Formula; System; Theory; Remark; Aluminum 2p3/2 ionisation energy referred to the adsorbate-free surface's vacuum level after calibration against a single measured line [eV]
a-Al2O3 (7.2 OH/nm²); "surface Al atom (bonded to 4 O; 3.4 Å below the adsorbate-free surface's top heavy atom) beside intact adsorbed MoF6, areal coverage of 0.90 per square nanometer"; HSE06 ΔSCF on r2SCAN+rVV10 geometries; "its lab check passed, but had no case like this; one small patch, and a learned potential made the glass; the surface is metastable, as it has a lower form; includes a rearrangement of the slab; its calibration, in a metal, may not carry over; at best metastable, as a reacted form is lower; a bond of the surface opens"; 79.94